| Formula | Symmetry | Theory | Remark | E$_{mix}$ (ref. MgLa$_{2}$SiO$_{6}$ and MgIn$_{2}$SiO$_{6}$, both I4/m) [meV/atom] |
|---|---|---|---|---|
| MgLaInSiO$_{6}$ | I$\bar{4}$, #82 | DFT (LDA) | doubtful: the cell and its end members may not have kept one structure | 8.862 |